crystal; system; functional; remark; result
free-standing 1T-SnSe2 monolayer with S at the Se site; -; HSE06; such sites, shapes and spins missed their lab check; "overall spin moment when the charge is +2 0.0 Bohr magnetons; dNN(S–Sn), q = +2 2.55 Å; Bader charge of the S atom in charge state +2 -0.84 e; overall spin moment when the charge is 0 0.0 Bohr magnetons; dNN(S–Sn), q = 0 2.59 Å; Bader charge of the S atom in charge state 0 -0.88 e"
β-Si3N4(0001) with 6.0 NH2 and 6.0 NH per nm²; reaction N-H* + SiMe3Cl → N-SiMe2Cl* + CH4 (first ligand exchange), 1.50 nm² cell; transition-state theory on r²SCAN+rVV10; "this method missed its lab check on barriers; a higher saddle may lie on the way"; "log10 k (s⁻¹) for barrier crossing from the adsorbed state, 300 °C -7.8; log10 k (s⁻¹) for barrier crossing from the adsorbed state, 400 °C -5.1"